Relaxed structures from a DFT study of Al on In's site at the In core of the 30° Shockley partial in InP (F-43m)

They can include metastable forms and reference structures, such as a clean host or a free molecule. Learned potentials proposed many of the starting structures, and made any amorphous part.

The defect in the dipole's cell (AlIn287P288), relaxed in r2SCAN:
576
Lattice="22.3452 -20.4671 0.9988 21.172 20.4671 -0.9253 0 0 16.707" pbc="T T T"
P 13.006 9.793 -0.408
In 27.549 7.217 -0.258
P 27.514 9.773 -0.257
In 15.434 10.635 -0.277
In 29.91 10.636 -0.341
P 15.467 13.197 -0.25
P 17.895 6.389 -0.229
P 25.142 6.373 -0.198
In 20.315 7.228 -0.194
P 20.285 9.783 -0.208
In 22.699 10.628 -0.204
P 22.699 13.185 -0.162
In 17.891 14.045 -0.172
In 25.105 14.034 -0.198
P 17.964 16.603 -0.077
P 25.13 16.59 -0.113
In 20.387 17.47 -0.055
In 15.861 0.442 0.033
In 22.946 0.413 0.021
P 13.523 -0.481 0.139
In 28.004 -2.976 0.232
In 13.55 -3.037 0.294
P 32.964 -3.737 0.362
In 11.178 -6.571 0.486
In 32.947 -6.316 0.482
P 11.227 -4.054 0.496
P 8.739 -7.288 0.621
In 6.347 -3.008 0.74
In 35.384 -2.896 0.86
P 6.393 -0.444 0.875
In 4.059 0.469 0.996
P 42.956 -0.439 1.102
In 40.561 0.427 1.168
P 4.407 3.004 1.248
P 35.494 -0.341 1.318
In 6.859 3.835 1.307
P 6.922 6.392 1.421
In 35.908 3.856 1.532
P 9.976 -0.639 1.633
P 35.956 6.412 1.563
In 9.36 7.21 1.616
P 11.893 2.922 1.718
P 33.519 2.999 1.711
In 31.148 7.278 1.701
P 31.132 9.825 1.73
In 11.796 10.678 1.662
In 14.303 3.828 1.843
P 14.244 6.385 1.762
P 28.761 6.386 1.825
In 16.669 7.231 1.849
P 16.654 9.789 1.822
In 26.312 10.625 1.838
In 28.826 3.826 1.884
P 21.524 6.377 1.901
In 23.937 7.222 1.891
P 23.904 9.779 1.882
In 19.074 10.635 1.879
P 19.092 13.193 1.92
P 26.306 13.182 1.876
In 21.506 14.045 1.936
P 31.415 -0.37 1.986
P 19.184 2.976 1.951
P 26.427 2.97 1.953
In 21.597 3.822 1.965
P 21.565 16.603 2.03
In 23.976 17.468 2.002
P 24.183 -0.441 2.106
In 12.245 0.41 2.143
In 19.35 0.427 2.131
In 26.584 0.416 2.068
P 16.948 -0.427 2.183
Al 33.514 0.684 2.249
P 19.53 -17.481 2.302
In 21.936 -16.617 2.253
P 22.007 -14.058 2.338
In 24.423 -13.205 2.343
In 21.996 -6.393 2.339
P 21.932 -3.838 2.261
In 17.103 -2.981 2.299
In 24.346 -2.992 2.268
In 17.188 -13.208 2.401
P 17.197 -10.65 2.428
P 24.451 -10.645 2.372
In 19.606 -9.799 2.377
In 26.872 -9.795 2.416
P 19.584 -7.242 2.358
P 26.87 -7.233 2.383
In 14.753 -6.407 2.449
P 14.71 -3.849 2.409
P 29.261 -3.805 2.353
In 31.683 -2.903 2.396
In 29.294 -6.37 2.457
In 9.963 -3.105 2.479
P 31.729 -10.682 2.56
In 12.375 -9.824 2.568
P 12.358 -7.273 2.61
P 34.164 -7.214 2.596
In 7.534 -6.44 2.718
In 36.596 -6.386 2.82
P 7.56 -3.887 2.778
In 7.825 0.429 2.805
P 36.654 -3.824 2.91
In 39.103 -3.002 3.015
P 2.971 -0.438 3.103
P 39.345 -0.451 3.228
In 0.581 0.436 3.163
In 36.951 0.384 3.353
P 8.135 2.93 3.378
P 37.102 2.963 3.583
In 10.593 3.727 3.745
P 10.585 6.311 3.727
In 34.772 7.262 3.667
In 32.384 3.957 3.804
P 32.349 6.489 3.784
In 13.002 7.217 3.832
P 13.006 9.79 3.77
In 29.928 10.651 3.831
P 17.888 6.376 3.95
In 27.556 7.235 3.915
P 27.524 9.792 3.918
In 15.43 10.644 3.899
P 15.452 13.209 3.923
P 15.526 2.971 3.968
P 30.029 2.973 3.962
In 17.954 3.819 4.025
In 25.219 3.822 4.034
P 25.151 6.379 3.976
In 20.308 7.223 3.985
P 20.286 9.782 3.969
In 22.701 10.633 3.974
P 22.715 13.193 4.013
In 17.879 14.047 4.009
In 25.125 14.05 3.979
In 30.158 0.398 4.098
P 22.816 2.971 4.061
P 17.94 16.604 4.112
P 25.19 16.613 4.062
In 20.361 17.466 4.126
P 20.586 -0.437 4.205
P 27.763 -0.444 4.182
In 15.662 0.426 4.235
In 22.981 0.419 4.185
P 23.13 -17.473 4.339
In 25.55 -16.611 4.343
In 20.723 -2.989 4.344
In 18.319 -16.626 4.4
P 25.629 -14.053 4.435
In 20.796 -13.207 4.431
P 23.213 -7.24 4.434
In 18.379 -6.396 4.449
P 18.32 -3.841 4.379
P 25.573 -3.841 4.374
In 27.993 -2.987 4.416
P 13.222 -0.436 4.369
P 18.388 -14.064 4.476
In 28.054 -13.205 4.501
P 20.814 -10.647 4.463
P 28.093 -10.643 4.516
In 16.001 -9.803 4.527
In 23.229 -9.798 4.457
P 15.976 -7.251 4.519
In 25.633 -6.397 4.46
P 32.999 -3.725 4.539
In 13.476 -2.988 4.476
P 13.602 -10.661 4.623
In 30.52 -9.79 4.627
P 30.536 -7.216 4.564
In 11.115 -6.363 4.672
In 32.955 -6.307 4.655
P 11.059 -3.77 4.69
P 8.734 -7.261 4.797
In 6.434 -3 4.909
In 35.463 -2.964 5.02
P 6.737 -0.44 4.999
In 33.604 0.65 4.963
In 4.291 0.428 5.138
P 42.869 -0.44 5.29
In 40.475 0.428 5.367
P 4.445 2.983 5.414
P 35.828 -0.47 5.479
In 6.883 3.818 5.464
P 6.933 6.381 5.584
In 35.941 3.896 5.681
P 35.977 6.444 5.744
In 9.364 7.209 5.784
In 11.795 10.678 5.837
P 11.841 2.887 5.925
P 33.569 3.07 5.851
P 14.23 6.362 5.943
In 31.147 7.281 5.893
P 31.131 9.827 5.909
In 14.274 3.797 6.031
In 28.813 3.833 6.03
P 28.758 6.391 5.998
In 16.657 7.22 6.024
P 16.648 9.782 5.994
In 26.311 10.619 6.016
P 19.191 2.976 6.125
P 26.418 2.969 6.127
In 21.604 3.821 6.141
P 21.527 6.376 6.077
In 23.939 7.22 6.065
P 23.902 9.776 6.059
In 19.07 10.629 6.054
P 19.093 13.188 6.09
P 26.299 13.174 6.059
In 21.508 14.045 6.106
P 31.511 -0.366 6.162
P 21.571 16.604 6.194
In 23.981 17.478 6.159
P 16.97 -0.436 6.28
P 24.162 -0.443 6.295
In 19.366 0.426 6.266
In 26.557 0.416 6.259
In 21.92 -16.616 6.432
P 21.93 -3.837 6.447
In 24.344 -2.993 6.448
P 19.511 -17.481 6.479
P 22 -14.057 6.514
In 24.414 -13.198 6.52
P 24.447 -10.64 6.548
P 19.584 -7.236 6.543
In 21.996 -6.392 6.52
P 14.711 -3.858 6.535
P 29.267 -3.81 6.525
In 17.103 -2.989 6.454
In 17.206 -13.19 6.578
P 17.204 -10.635 6.613
In 19.612 -9.792 6.558
In 26.87 -9.794 6.596
P 26.87 -7.233 6.56
In 14.759 -6.414 6.606
In 29.294 -6.373 6.633
In 31.688 -2.889 6.558
In 12.103 0.403 6.564
P 31.729 -10.683 6.733
In 12.376 -9.83 6.703
P 12.361 -7.28 6.699
P 34.161 -7.215 6.773
In 7.528 -6.455 6.907
In 9.927 -3.104 6.919
In 36.595 -6.399 7.016
P 7.528 -3.907 7
P 36.647 -3.843 7.128
In 39.083 -2.989 7.208
P 2.999 -0.426 7.19
In 7.68 0.446 7.233
In 0.601 0.436 7.277
P 39.296 -0.437 7.461
In 36.9 0.459 7.6
P 8.09 2.966 7.581
P 9.931 -0.63 7.744
P 37.095 3.011 7.763
In 34.761 7.279 7.843
In 10.56 3.746 7.941
In 32.372 3.886 7.938
P 10.575 6.325 7.906
P 13.005 9.792 7.946
P 32.357 6.444 7.956
In 12.996 7.22 8.009
In 29.912 10.634 8.01
P 15.556 2.976 8.141
P 30.001 2.999 8.123
P 17.894 6.391 8.125
In 27.551 7.217 8.096
P 20.284 9.784 8.146
P 27.515 9.773 8.096
In 15.434 10.634 8.077
P 15.465 13.195 8.104
In 30.196 0.451 8.186
P 22.813 2.967 8.241
In 17.969 3.838 8.196
In 25.22 3.816 8.215
P 25.144 6.372 8.155
In 20.315 7.228 8.16
In 22.698 10.629 8.151
P 22.698 13.186 8.192
In 17.889 14.045 8.182
In 25.104 14.035 8.157
P 25.128 16.591 8.242
P 27.797 -0.433 8.334
P 17.962 16.602 8.277
In 20.385 17.47 8.3
P 20.541 -0.432 8.39
In 15.861 0.442 8.387
In 22.948 0.413 8.37
P 23.137 -17.475 8.504
In 25.559 -16.615 8.502
P 25.581 -3.837 8.549
In 20.705 -2.984 8.521
P 13.523 -0.48 8.493
In 18.326 -16.619 8.584
P 25.631 -14.057 8.6
In 20.799 -13.205 8.612
P 20.82 -10.646 8.641
In 23.233 -9.797 8.636
P 23.218 -7.239 8.611
In 18.365 -6.389 8.628
In 25.636 -6.393 8.635
P 18.297 -3.832 8.558
In 13.55 -3.036 8.648
In 28.002 -2.977 8.582
P 18.393 -14.058 8.656
In 28.06 -13.221 8.667
P 28.092 -10.656 8.69
In 15.986 -9.796 8.706
P 15.957 -7.238 8.701
P 30.53 -7.227 8.742
P 32.976 -3.738 8.714
P 13.576 -10.63 8.801
In 30.518 -9.8 8.802
In 11.178 -6.571 8.839
In 32.95 -6.316 8.833
P 11.228 -4.054 8.849
P 8.739 -7.29 8.974
In 6.346 -3.009 9.095
In 35.414 -2.926 9.203
P 6.39 -0.444 9.229
In 4.055 0.468 9.351
P 42.956 -0.438 9.456
In 40.559 0.425 9.521
P 35.621 -0.396 9.639
P 4.405 3.003 9.602
In 6.857 3.834 9.66
P 6.921 6.39 9.775
In 35.925 3.885 9.875
P 35.97 6.436 9.914
P 9.976 -0.639 9.987
P 33.52 3.125 10.04
In 9.359 7.208 9.969
In 11.795 10.676 10.015
P 11.892 2.922 10.071
P 14.244 6.385 10.116
In 31.15 7.277 10.052
P 31.133 9.825 10.083
In 14.303 3.828 10.196
In 28.83 3.822 10.236
P 28.765 6.383 10.178
In 16.669 7.232 10.204
In 23.939 7.221 10.245
P 16.652 9.79 10.178
P 23.905 9.778 10.236
In 19.073 10.635 10.234
In 26.314 10.624 10.192
P 26.306 13.181 10.23
P 31.264 -0.453 10.321
P 19.185 2.976 10.305
P 26.43 2.968 10.306
In 21.599 3.821 10.32
P 21.526 6.376 10.255
P 19.089 13.194 10.274
In 21.505 14.046 10.29
In 26.583 0.414 10.415
P 21.563 16.604 10.386
In 23.974 17.469 10.357
P 16.951 -0.426 10.537
P 24.181 -0.442 10.458
In 12.245 0.41 10.496
In 19.354 0.427 10.485
In 21.933 -16.62 10.607
P 21.931 -3.837 10.614
In 24.345 -2.992 10.62
P 19.527 -17.482 10.655
P 22.005 -14.061 10.691
In 24.42 -13.211 10.696
P 24.445 -10.651 10.726
In 19.611 -9.794 10.73
P 19.585 -7.237 10.712
P 26.857 -7.248 10.736
In 21.997 -6.392 10.692
P 29.234 -3.838 10.705
In 17.105 -2.98 10.652
In 31.654 -2.949 10.739
In 33.508 0.658 10.68
In 17.2 -13.194 10.753
P 17.203 -10.639 10.782
In 26.866 -9.806 10.77
In 14.754 -6.406 10.802
In 29.279 -6.395 10.81
P 14.71 -3.848 10.762
In 9.963 -3.105 10.832
P 31.727 -10.684 10.913
In 12.376 -9.823 10.922
P 34.163 -7.217 10.95
P 12.358 -7.271 10.964
In 7.536 -6.443 11.072
P 7.561 -3.89 11.132
In 36.597 -6.396 11.181
In 7.824 0.429 11.158
P 36.656 -3.838 11.275
In 39.102 -3.008 11.373
P 2.966 -0.438 11.459
In 0.574 0.435 11.521
P 39.368 -0.459 11.595
In 36.978 0.374 11.71
P 8.135 2.93 11.732
P 37.097 2.958 11.929
In 34.775 7.265 12.02
In 10.592 3.727 12.098
P 10.584 6.311 12.081
P 32.347 6.51 12.149
P 13.005 9.79 12.124
In 32.38 3.982 12.158
In 13.001 7.217 12.186
In 29.931 10.645 12.188
P 15.527 2.971 12.322
P 30.036 2.966 12.314
P 17.888 6.376 12.303
P 25.155 6.377 12.33
In 20.308 7.223 12.338
In 27.561 7.233 12.269
P 20.287 9.781 12.322
P 27.526 9.789 12.272
In 15.429 10.644 12.257
In 22.701 10.633 12.327
P 15.451 13.208 12.287
In 25.125 14.05 12.332
P 22.819 2.97 12.415
In 17.954 3.818 12.378
In 25.223 3.819 12.389
P 22.715 13.193 12.366
In 17.878 14.045 12.366
P 25.191 16.613 12.415
P 27.734 -0.453 12.545
In 22.988 0.418 12.542
In 30.123 0.386 12.451
P 17.938 16.603 12.472
In 20.359 17.466 12.483
P 20.59 -0.436 12.56
In 15.663 0.425 12.588
P 23.127 -17.474 12.694
In 25.548 -16.613 12.697
P 18.321 -3.84 12.733
P 25.565 -3.847 12.728
In 20.724 -2.988 12.699
P 13.223 -0.436 12.722
In 18.315 -16.63 12.753
P 18.389 -14.066 12.829
P 25.627 -14.056 12.79
In 20.796 -13.21 12.785
P 20.813 -10.649 12.817
In 23.227 -9.801 12.811
P 23.208 -7.243 12.788
In 18.38 -6.394 12.803
In 25.628 -6.402 12.814
In 13.477 -2.988 12.83
In 27.984 -2.995 12.767
In 28.052 -13.209 12.855
P 28.091 -10.647 12.87
In 16.003 -9.8 12.881
P 15.977 -7.248 12.874
P 30.533 -7.223 12.918
P 32.989 -3.729 12.89
P 13.603 -10.658 12.978
In 30.519 -9.795 12.981
In 11.115 -6.364 13.027
In 32.952 -6.311 13.009
P 11.059 -3.771 13.043
P 8.735 -7.266 13.152
In 6.434 -3.001 13.261
In 35.453 -2.97 13.377
P 6.736 -0.44 13.352
In 4.29 0.428 13.491
In 33.592 0.648 13.476
P 42.867 -0.441 13.653
In 40.471 0.427 13.739
P 35.835 -0.473 13.844
P 4.445 2.982 13.768
In 6.883 3.818 13.818
P 6.933 6.381 13.938
In 35.95 3.891 14.035
P 35.978 6.44 14.097
In 9.364 7.209 14.139
P 33.565 3.097 14.216
In 11.795 10.68 14.191
P 11.841 2.887 14.278
P 14.23 6.362 14.297
In 31.148 7.277 14.264
P 16.649 9.78 14.349
P 31.132 9.824 14.271
In 14.274 3.797 14.385
In 28.82 3.828 14.383
P 21.527 6.376 14.43
P 28.759 6.387 14.354
In 16.657 7.219 14.378
In 23.94 7.219 14.417
P 23.903 9.776 14.411
In 19.071 10.628 14.408
In 26.311 10.619 14.368
P 19.094 13.187 14.445
P 26.299 13.174 14.412
P 31.468 -0.382 14.527
P 19.191 2.975 14.478
P 26.423 2.968 14.483
In 21.604 3.821 14.494
In 21.509 14.044 14.46
P 21.573 16.603 14.547
In 23.983 17.477 14.512
P 16.971 -0.437 14.634
In 19.366 0.425 14.62
In 26.56 0.415 14.63
P 24.165 -0.443 14.657
P 19.506 -17.482 14.836
In 21.917 -16.617 14.788
P 21.929 -3.838 14.802
In 17.103 -2.989 14.808
In 24.343 -2.994 14.804
P 21.997 -14.059 14.869
In 17.207 -13.191 14.93
In 24.412 -13.2 14.875
P 24.445 -10.642 14.902
In 19.612 -9.793 14.912
In 26.868 -9.797 14.949
P 19.584 -7.236 14.897
P 26.866 -7.236 14.913
In 21.996 -6.393 14.874
P 14.711 -3.859 14.889
P 29.258 -3.816 14.878
In 31.678 -2.905 14.912
In 12.103 0.402 14.917
P 17.204 -10.636 14.967
In 14.759 -6.415 14.96
In 29.29 -6.378 14.985
P 31.729 -10.683 15.088
In 12.376 -9.831 15.059
P 12.361 -7.281 15.054
P 34.16 -7.213 15.128
In 7.528 -6.456 15.259
In 9.927 -3.104 15.272
In 36.59 -6.387 15.377
P 7.529 -3.907 15.352
P 36.633 -3.826 15.497
P 3.002 -0.427 15.545
In 39.076 -2.989 15.566
In 0.605 0.436 15.634
In 7.681 0.447 15.586
P 39.274 -0.435 15.832
P 8.091 2.966 15.934
In 36.87 0.454 15.988
P 9.932 -0.63 16.096
P 37.09 3.005 16.124
In 34.761 7.272 16.198
In 10.561 3.746 16.295
In 32.382 3.864 16.328
P 10.575 6.325 16.26
P 32.361 6.424 16.326
In 12.997 7.22 16.362
P 15.556 2.976 16.494
P 30.002 2.997 16.483
In 17.969 3.837 16.549
In 30.216 0.452 16.583
P 22.812 2.967 16.595
In 25.219 3.817 16.568
P 20.539 -0.433 16.745
P 27.816 -0.431 16.705
P 23.138 -17.474 16.858
In 18.323 -16.622 16.943
In 25.56 -16.613 16.855
P 18.297 -3.834 16.913
P 25.584 -3.835 16.905
In 20.704 -2.985 16.876
P 18.389 -14.061 17.01
P 25.632 -14.056 16.954
In 20.797 -13.206 16.967
In 28.06 -13.219 17.022
P 28.092 -10.653 17.044
P 20.819 -10.647 16.995
In 23.232 -9.796 16.991
P 23.219 -7.239 16.966
In 18.364 -6.391 16.982
In 25.638 -6.391 16.991
In 15.985 -9.799 17.06
P 15.956 -7.241 17.055
P 30.529 -7.224 17.095
P 13.575 -10.637 17.156
In 30.518 -9.797 17.157
